Relaxed structures from a DFT study of the gas-phase reaction MoCp2 + SiH3NHSiH3 → MoH(N(SiH3)2)Cp2; second reactant: a molecular model of an imide bridge, surface modeled: silicon nitride

They can include metastable forms and fragments. Learned potentials proposed many of the starting structures.

The reactants' complex (10 C, 17 H, 1 Mo, 1 N and 2 Si atoms, triplet), relaxed in ωB97X-D3(BJ):
31
pbc="F F F"
Mo -0.978 0.68 0.679
C -2.285 1.467 -1.084
H -2.276 2.506 -1.412
C -3.108 0.922 -0.052
H -3.875 1.459 0.505
C -2.787 -0.475 0.07
H -3.281 -1.192 0.724
C -1.76 -0.774 -0.89
H -1.332 -1.755 -1.093
C -1.462 0.431 -1.595
H -0.718 0.539 -2.385
C -0.707 1.569 2.744
H -1.497 2.098 3.276
C 0.304 2.168 1.934
H 0.387 3.229 1.695
C 1.172 1.146 1.47
H 2.035 1.289 0.82
C 0.714 -0.104 1.986
H 1.204 -1.068 1.851
C -0.454 0.154 2.782
H -1.007 -0.581 3.366
Si 1.908 -2.803 -0.984
H 2.221 -3.135 0.435
H 0.671 -3.556 -1.338
H 3.023 -3.261 -1.849
N 1.709 -1.112 -1.217
H 0.958 -0.695 -0.672
Si 2.599 -0.03 -2.212
H 1.724 0.659 -3.203
H 3.267 1.039 -1.417
H 3.631 -0.814 -2.934
